DFT results

formula; system; functional; remark; result
(100)-oriented Si slab with a 2×1 reconstruction and every dimer atom singly terminated by F; one impact of a neutral 25 eV Ne atom, along the normal, straight-in line passing 1.31 Å from Si (z = −2.5 Å) and 0.63 Å from Si (z = −3.9 Å), z from the top, slab at 0 K, depth convention positive below the host's highest atom; r²SCAN molecular dynamics; one trajectory, not a mean; "slab kinetic energy at 0.8 fs 0.00 eV; slab kinetic energy at 5 fs 0.00 eV; slab kinetic energy at 9.3 fs 0.00 eV; slab kinetic energy at 13.5 fs 0.02 eV; slab kinetic energy at 17.7 fs 0.05 eV; slab kinetic energy at 22 fs 0.06 eV"
bare TiN(100); one impact of a neutral 25 eV Xe atom, incident along the normal, aimed at a point 0.1 Å from the highest Ti atom, on a line that passes 0.10 Å from Ti 0.2 Å below the top and 0.10 Å from N 2.2 Å below the top, slab at 0 K, depths below the host's highest atom, negative above it; r²SCAN molecular dynamics; one trajectory, not a mean; slab kinetic energy at 277 fs 5.43 eV
rearranged form of bare β-Si3N4(0001); one impact of a neutral 50 eV Ar atom, incident at 55° from the normal, on a line that passes 0.82 Å from N 0.5 Å below the top and 1.53 Å from Si 1.9 Å below the top, slab at 0 K, depths below the host's highest atom, negative above it; r²SCAN molecular dynamics; one trajectory, not a mean; "slab kinetic energy at 25.9 fs 0.03 eV; slab kinetic energy at 30.2 fs 0.31 eV; slab kinetic energy at 42.1 fs 12.91 eV; slab kinetic energy at 43.4 fs 14.92 eV; slab kinetic energy at 56.7 fs 23.90 eV; slab kinetic energy at 87.2 fs 14.84 eV"
amorphous Al₂O₃ with fluorine, reconstructed; one impact of a neutral 15 eV Ar atom, incidence ⊥ surface, F 1.32 Å off the incident axis at height 0.7 Å, Al 1.45 Å off it at depth 0.5 Å, slab T = 0 K, depth from the top host atom (+ below, − above); r²SCAN molecular dynamics; "one trajectory, not a mean; a learned potential made the glass"; "slab kinetic energy at 47 fs 4.47 eV; slab kinetic energy at 59.9 fs 4.16 eV; slab kinetic energy at 100.2 fs 4.83 eV; slab kinetic energy at 136.2 fs 5.85 eV; slab kinetic energy at 154.2 fs 4.95 eV; slab kinetic energy at 190.2 fs 4.82 eV"